First-principles data

## ScSiSe3 in R-3, under biaxial strain of +1.5% in the (0001) plane
HSE06+D3 results
a: 6.570 Å
c lattice constant: 20.39 Å
crystallographic density D_x: 4.051 g/cm^3
mean nearest-neighbour distance: 2.372 Å
distance from selenium to the closest atom in its first coordination shell: 2.289 Å
longest center-to-vertex distance in the Se coordination polyhedron: 2.289 Å

## PdSrSb in P6_3/mmc
PBEsol results
a: 4.509 Å
c lattice constant: 8.999 Å
crystallographic density D_x: 6.619 g/cm^3
mean nearest-neighbour distance: 2.882 Å

## SnGe5Pb2 in Pmm2
PET-OMat-S (machine-learned potential) results
remark: without LO-TO splitting
maximum zone-center phonon frequency (no LO-TO splitting): 237 cm⁻¹

## hexagonal Ge2Sb2Te5 in P-3m1, +1.5% shear strain between [1-100] and [0001]
LDA results
remark: doubtful: the k-mesh, or the interpolation on it, may be too coarse
average DOS within approximately ±0.2 eV of the Fermi level: 0.115 states/eV per atom